Computed values

| crystal | functional | remark | result |
|---|---|---|---|
| one S atom on isolated graphene with one C6 ring removed and the dangling bonds of its 6 rim carbons each saturated by one F | rev-vdW-DF2 on r2SCAN+rVV10 geometries | r2SCAN+rVV10 missed the one such barrier measured; partly strain, at r2SCAN+rVV10's lattice constant | saddle-point energy for passage through the sheet relative to the isolated atom 0.32 eV; penetration TS energy referenced to an adatom on the defect-free sheet 1.16 eV |
| one S atom on an unsupported monolayer of h-BN perforated by a six-atom, one-ring pore with 6 singly H-capped rim atoms | r2SCAN+rVV10 | not checked against measurements; roughly relaxed, and needn't be a minimum or a saddle | energy relative to the free atom held at the neck of the widest channel 1.15 eV |